DFT results

YScTe₃Se (P-1, #2), temperature: 600, bands: hse06, carriers: electrons, doping: 19 by strained cells' levels (r2SCAN, without spin-orbit coupling) => CBM deformation potential E_def 7.7 eV